DFT results

Formula & Space group & Case & Functional & Remark & Result \\
\hline
ordered Sn0.5Si0.5C & P3m1 & - & PBEsol & - & volume 13.1 Å³/atom \\
LiNbS3 & R3c & +1.5% biaxial strain in the (0001) plane & mBJ & doubtful: the result may have an error that comes from the set-up or the analysis & mean electron mass 0.61 m_e \\
Li2FeCoP2 (lithium iron cobalt phosphide) & P-4m2 & (001) biaxial strain, ε = -0.5% & PBE & - & volume 13.0 Å³/atom \\
Ce2SnSiO8 & I-4m2 & +2% biaxial (110) strain at constant perpendicular cell length & SevenNet-0 (machine-learned potential) & - & energy relative to the unstrained cell 11.34 meV/atom; mean in-plane stress, positive in tension 6.178 GPa \\
Hg2BiBr (mercury bismuth bromide) & R-3m & - & r2SCAN & - & volume 30.2 Å³/atom \\
TiV2NbO8 (titanium vanadium niobium oxide) & Cmm2 & uniaxially strained by -3% along [001] & PBE & - & density of states within about 0.4 eV of the Fermi level 0.367 states/eV per atom; spin polarisation near the Fermi level 83.79 %; largest spin moment on one atom 1.319 μB \\
ordered InP0.25As0.75 & R3m & - & PBE & doubtful & shear modulus (Hill average) 24.92 GPa; Young's modulus (Hill average) 64.24 GPa; elastic constant C11 87.72 GPa; elastic constant C12 36.40 GPa; elastic constant C13 27.39 GPa; elastic constant C33 98.58 GPa \\
Sc2GaAlO6 (scandium gallium aluminum oxide) & Cm & uniaxially strained by -2% along [010] & PBE & - & calculated smallest direct gap 2.860 eV \\